{"formula": "rhombohedral As3 Ga5 P1 Sb1", "sg": "R3m", "case": "Si on the As site (site 1 of 3), 1 in 12", "xc": "r2SCAN", "remark": "doubtful: the moment doesn't fit the electron count, so bands are partly filled on this k-mesh", "calculated electronic gap between occupied and empty levels [eV]": 0.000}
{"formula": "trigonal Ge9 Si1 Sn2", "sg": "P3m1", "case": "Ga on the Sn site (site 1 of 2), 1 in 8", "xc": "PBEsol", "remark": "doubtful: the moment doesn't fit the electron count, so bands are partly filled on this k-mesh", "calculated electronic gap between occupied and empty levels [eV]": 0.000}
{"formula": "triclinic Pb2 S2 Se1 Sn1", "sg": "P1", "xc": "r2SCAN", "calculated electronic gap between occupied and empty levels [eV]": 0.146}
{"formula": "tetragonal Ag1 F1 Sr1 Te1", "sg": "P4/nmm", "case": "Sb on the Te site, 1 in 8", "xc": "RS-DDH", "calculated electronic gap between occupied and empty levels [eV]": 0.000, "largest on-site spin moment [μB]": 0.274}